* TaTiSi2, (100) film, about 10 Å thick (on the ordered crystal's own axes): LDA DOS within ~0.2 eV of E<sub>F</sub> 0.636 states/eV per atom
* Cd2AsPSe6 (space group R3), sheet, 1 layer: HSE06@PBE computed minimum vertical band gap 1.980 eV
* Ti<sub>2</sub>GaSi, (010)-oriented film, thickness: approx. 10 Å, indexing: ordered cell: GGA-PBEsol computed VBM–CBM gap 0.00 eV
* CoSe (space group No. 194): r²SCAN DOS within ~0.4 eV of E<sub>F</sub> 0.783 states/eV per atom
* HfTiSe<sub>4</sub>(010) slab (space group No. 11), slab thickness = 7.7 Å: r²SCAN mean NN distance 2.455 angstrom, z<sub>max</sub> − z<sub>min</sub> of the slab's atomic positions 7.482 angstrom, shortest interatomic contact 2.335 angstrom
* Sn<sub>4</sub>S<sub>3</sub>Se<sub>5</sub> (space group No. 6), free-standing 2D crystal, thickness of 2 layers: HSE03 (remark: doubtful) VBM depth below vacuum 6.37 eV
* WMo<sub>3</sub>N<sub>4</sub> (space group No. 187): LAK DOS within ~0.4 eV of E<sub>F</sub> 0.358 states/eV per atom
* ZrSi2 (space group Cmcm), neutral Si vacancy (next to 4 Si and 4 Zr), 54-atom cell: LDA DOS within ~0.4 eV of E<sub>F</sub> 0.233 states/eV per atom
* Sn4S5Se3 (space group R3m): GGA-PBEsol (remark: doubtful) reciprocal of the direction-averaged inverse hole effective mass 0.660 m0
* Cd2MgZnCl8, sheet: GGA-PBE E<sub>f</sub> -1.32 eV per atom
* AgCuCl<sub>2</sub>(11-20) slab (space group No. 156), slab thickness = 5.9 Å: GGA-PBE surface energy σ -0.02 J m-2
* Cs<sub>3</sub>KAg<sub>2</sub>Bi<sub>2</sub> (space group No. 6): GGA-PBE average volume per atom 44.0 Å³ per atom